## CoMoSi (110) surface (space group #216), d_slab = 7.8 Å
DFT-PBEsol results
remark: doubtful: it includes the strain energy of another functional's geometry
surface energy: 2.15 J/m^2

## BiSeI (space group Pnma), (010) surface, 6.3 Å film
MACE-MPA-0 (machine-learned potential) results
surface energy: 0.30 J/m^2

## Cd2SeTe (11-20) surface (space group #156), d_slab = 6.7 Å
DFT (LDA) results
surface energy: 0.34 J/m^2

## Co2ZrSi2 (space group I4/mmm), (100) surface, 3.7 Å film
DFT-PBE results
surface energy: 2.51 J/m^2

## HgCdSTe (11-20) surface (space group #156), d_slab = 6.6 Å
DFT (LDA) results
remark: doubtful: it includes the strain energy of another functional's geometry
surface energy: 0.34 J/m^2

## titanium(IV) oxide (TiO2) (space group #62), (001) surface plane, d_slab = 9.0 Å
DFT-PBEsol results
surface energy: 0.79 J/m^2
experiment: TiO2 (rutile, P42/mnm): mean surface energy = 2.2 J/m² (surface enthalpy)

## B2 PdCu (space group Pm-3m), (110) surface, 10.7 Å film
WC results
remark: doubtful: it includes the strain energy of another functional's geometry
surface energy: 1.72 J/m^2

## zinc germanium dinitride (ZnGeN2) (space group #160), (11-20) surface plane, d_slab = 4.8 Å
PET-OMAD-S (machine-learned potential) results
surface energy: 1.42 J/m^2

## Pt2GeSi (100) surface (space group #31), d_slab = 7.3 Å
MACE-MPA-0 (machine-learned potential) results
surface energy: 1.20 J/m^2

## Si5CGe4 (100) surface (space group #44), d_slab = 7.5 Å
PET-OMat-S (machine-learned potential) results
surface energy: 0.98 J/m^2

## orthorhombic perovskite lanthanum scandium oxide (100) surface, d_slab = 5.8 Å
DFT-PBEsol results
surface energy: 1.13 J/m^2

## β-Ni2ThP2 (100) surface, d_slab = 10.2 Å
DFT-r2SCAN results
surface energy: 1.26 J/m^2

## Ga2Li3 (0001) surface (space group #166), d_slab = 4.6 Å
DFT-PBEsol results
surface energy: 0.76 J/m^2

## MoGeSi (110) surface (space group #107), d_slab = 7.0 Å
MACE-MPA-0 (machine-learned potential) results
surface energy: 1.59 J/m^2

## tantalum disilicide (TaSi2) (space group #70), (001) surface plane, d_slab = 13.0 Å
PET-OMAD-S (machine-learned potential) results
surface energy: 2.20 J/m^2

## TiZrSi2 (010) surface (space group #11), d_slab = 5.6 Å
rVV10 results
remark: doubtful: it includes the strain energy of another functional's geometry
surface energy: 1.89 J/m^2